Simulation summary

Q: What does r2SCAN give for CaB<sub>2</sub>O<sub>4</sub>(II)?
A: The c-axis hole mass m<sub>h</sub>,c is 6.0 m_0, the hole eff. mass (a direction) is 19 m_0 and the hole effective mass along [010] is 32 m_0.

Task: estimate the r2SCAN+rVV10 result for monoclinic CuOsCl<sub>6</sub> (#12).
Answer: c-axis hole mass m<sub>h</sub>,c 0.85 m_0

Q: What does r2SCAN+rVV10 give for triclinic C<sub>12</sub>H<sub>8</sub>N<sub>2</sub>NaO<sub>8</sub>P (#2)?
A: The hole mass along an axis tilted 4° from [110] is 15 m_0.

Q: What does r2SCAN+rVV10 give for triclinic RbNaSiS<sub>3</sub> (#2)?
A: The hole mass along an axis tilted 20° from [10−1] is 4.2 m_0, the effective mass of holes at 19° to the ac-plane normal is 7.2 m_0 and the hole mass along an axis tilted 15° from [101] is 12 m_0.

Q: What does r2SCAN+rVV10 give for monoclinic CsKSnSe<sub>2</sub>S (#12)?
A: The hole effective mass along [010] is 0.80 m_0, the hole effective mass at 10° from the c* axis is 2.2 m_0 and the hole effective mass at 10 degrees from the crystallographic a direction is 8.0 m_0.

Task: estimate the r2SCAN+rVV10 result for trigonal NaTlNpCl<sub>6</sub> (#163).
Answer: in-plane (ab) hole effective mass 16 m_0 and c-axis hole mass m<sub>h</sub>,c 7.2 m_0

Q: What does r2SCAN+rVV10 give for triclinic C<sub>10</sub>H<sub>9</sub>Cl<sub>2</sub>N<sub>3</sub>O<sub>5</sub> (#2)?
A: The m*<sub>h</sub> (∥ [110]) is 3.7 m_0 and the hole mass along an axis tilted 20° from [1−10] is 29 m_0.

Q: What does r2SCAN give for tetragonal ErZnAsO (#129)?
A: The in-plane (ab) hole effective mass is 0.28 m_0 and the c-axis hole mass m<sub>h</sub>,c is 1.9 m_0.

Q: What does r2SCAN+rVV10 give for MnS2 (P21/m)?
A: The hole eff. mass (a direction) is 0.31 m_0, the hole effective mass along [010] is 0.59 m_0 and the effective hole mass along the ab-plane normal is 5.7 m_0.

Task: estimate the r2SCAN+rVV10 result for monoclinic LiHgO (#12).
Answer: hole effective mass at 20° from the normal to the bc plane 0.75 m_0, effective mass of holes at 20° to the c-axis 1.7 m_0 and hole effective mass along [010] 1.9 m_0

Q: What does r2SCAN+rVV10 give for monoclinic SbNSe (#14)?
A: The c-axis hole mass m<sub>h</sub>,c is 0.31 m_0, the hole effective mass along [010] is 0.42 m_0 and the hole effective mass along a* is 13 m_0.

Task: estimate the r2SCAN result for tetragonal Ca<sub>2</sub>AgFeO<sub>3</sub>Se (#129).
Answer: in-plane (ab) hole effective mass 0.62 m_0

Task: estimate the r2SCAN+rVV10 result for CaAgScTe3 (C2/m).
Answer: hole effective mass along [010] 0.14 m_0, effective mass of holes at 13° to the c-axis 0.82 m_0 and hole effective mass at 13° from the normal to the bc plane 1.5 m_0

Q: What does r2SCAN+U give for monoclinic TiV<sub>2</sub>O<sub>6</sub> (#8)?
A: The hole effective mass along [010] is 6.7 m_0 and the effective mass of holes at 2° to the c-axis is 45 m_0.

Q: What does r2SCAN+rVV10 give for rhombohedral NbSeS (#160)?
A: The in-plane (ab) hole effective mass is 2.2 m_0 and the c-axis hole mass m<sub>h</sub>,c is 16 m_0.

Q: What does r2SCAN+U give for tetragonal BiCoIrO<sub>6</sub> (#102)?
A: The in-plane (ab) hole effective mass is 4.9 m_0 and the c-axis hole mass m<sub>h</sub>,c is 44 m_0.